| formula | symmetry | case | functional | result |
|---|---|---|---|---|
| scheelite-type barium molybdate | - | O interstitial, at the defect's most favorable μ limit | r²SCAN with HSE06 band edges | E_f(q = -2, EF = E_VBM) 8.82 eV |
| Ca2RhNbO6(10-1) surface | P2_1/c, No. 14 | top layer 2 O, then O | r2SCAN | energy of filled surface states above the top of the valence band 0.21 eV; lowest empty surface level below the bottom of the conduction band 0.42 eV; azimuthally averaged tensile surface stress 2.1 N/m |